Calculated properties

amorphous SiO<sub>2</sub> with 4.1 OH per 100 Å² of surface, MoO2Cl2 adsorbed on a full inhibitor layer of pyridine (bound by pyridine → pyridine*; 2.1 per nm²), A = 1.45 nm² per cell by optB88-vdW//r2SCAN+rVV10 (remark: not checked against measurements; one patch of a glass that a learned potential made; the slab has a lower form) => non-dissociative adsorption energy (negative if bound) -1.17 eV